r2SCAN+rVV10 predicts that Cs2TlTcCl6 (Fm-3m) has a minimum technetium–chlorine bond distance d_min of 2.40 Å, a minimum thallium–chlorine bond distance d_min of 2.97 Å and a minimum cesium–chlorine bond distance d_min of 3.80 Å.

r2SCAN+rVV10 predicts that Cs3PdO2 (Pnnm) has a minimum palladium–oxygen bond distance d_min of 1.94 Å and a minimum cesium–oxygen bond distance d_min of 2.88 Å.

r2SCAN meta-GGA gives YSc2Ir9 (R-3m) a shortest Ir–Ir bond length of 2.59 Å, a minimum scandium–iridium bond distance d_min of 2.97 Å and a minimum yttrium–iridium bond distance d_min of 3.01 Å.

r2SCAN meta-GGA predicts that AgC3O4N (Pbca) has a minimum carbon–oxygen bond distance d_min of 1.23 Å, a minimum oxygen–nitrogen bond distance d_min of 1.23 Å, a minimum carbon–nitrogen bond distance d_min of 1.41 Å and a minimum silver–oxygen bond distance d_min of 2.35 Å.

r2SCAN+rVV10 gives CdUO2(TeO3)2 (C2/m) a minimum uranium–oxygen bond distance d_min of 1.80 Å, a minimum tellurium–oxygen bond distance d_min of 1.84 Å and a minimum cadmium–oxygen bond distance d_min of 2.22 Å.

r2SCAN+rVV10 gives Sc4BiSb2Te (P2/m) a minimum scandium–antimony bond distance d_min of 2.90 Å, a minimum scandium–bismuth bond distance d_min of 2.97 Å and a minimum scandium–tellurium bond distance d_min of 2.98 Å.

r2SCAN+U gives Eu2Fe(BO3)2 (C2/m) a minimum boron–oxygen bond distance d_min of 1.37 Å, a minimum iron–oxygen bond distance d_min of 2.12 Å and a minimum europium–oxygen bond distance d_min of 2.58 Å.

r2SCAN meta-GGA predicts that Ca4ZrTa3N8 (R-3m) has a minimum tantalum–nitrogen bond distance d_min of 2.17 Å, a minimum zirconium–nitrogen bond distance d_min of 2.23 Å and a minimum calcium–nitrogen bond distance d_min of 2.40 Å.